Calculated properties

r2SCAN predicts that NiZr6Cl15 (Im-3m) has an E_f of -1.97 eV per atom. r2SCAN gives Pd2In2O7 (Fd-3m) an E_f of -1.18 eV per atom. r2SCAN gives YCuS2 (P212121) an E_f of -1.55 eV per atom. r²SCAN+rVV10 predicts that Pb2Te3 (C2/c) has an E_f of -0.31 eV per atom. r²SCAN+rVV10 gives ScInS3 (P21/m) an E_f of -1.42 eV per atom. r²SCAN+rVV10 predicts that Ga2AlTe3 (C2/m) has an E_f of -0.43 eV per atom. r²SCAN+U predicts that ZnCoP2O7 (P21/c) has an E_f of -2.21 eV per atom. r2SCAN gives Na3RuH7 (P42/mnm) an E_f of -0.34 eV per atom. r2SCAN gives Al2Si2O7 (C2/c) an E_f of -3.15 eV per atom. Experiment gives Al2Si2O7 (metakaolinite) a formation enthalpy of -3341 kJ/mol (298 K). r²SCAN+rVV10 gives FeVSe2 (P-4m2) an E_f of -0.62 eV per atom. r2SCAN predicts that Zn3BeSe4 (P-43m) has an E_f of -0.86 eV per atom. r2SCAN predicts that LuY15O24 (C2) has an E_f of -3.87 eV per atom.